Computed values

We ran hybrid DFT (HSE06) on YCu3Te3 (R-3) (wavelength: 160) and found that its real part of the complex refractive index at 160 nm from HSE06 bands is 1.55 and its birefringence Δn (λ = 160 nm, HSE06 bands) is 0.135.